Calculated properties

Compound & Symmetry & Case & Method & Remark & Result \\
\hline
ScHf2NbO8 & I-4 & neutral hafnium-site vacancy (4-fold site), 24-atom host supercell & LDA & - & net spin magnetisation per cell 4 μB; largest local spin magnetic moment μ_spin 0.724 μB \\
Pt3TaTeSe7 & Pm & nanosheet, N = 2 layers & vdW-DF3-opt2 & doubtful & work function Φ 4.9 eV \\
TaSn2S4Se2 & C2/m & nanosheet, 1 layer thick & r2SCAN+D3(BJ) & - & mean distance to the closest neighbouring atom 2.538 Å; thickness between the outermost atoms 3.162 Å; unit-cell edge length a 3.593 Å; b-axis length 19.66 Å \\
Mg3ZrAu2 & Pmc2_1 & neutral antisite gold on the magnesium sublattice (next to 5 Au, 4 Mg and 4 Zr), 24-atom host supercell & HISS & - & near-Fermi-level density of states (DOS, window half-width ≈ 0.4 eV) 0.391 states/eV per atom \\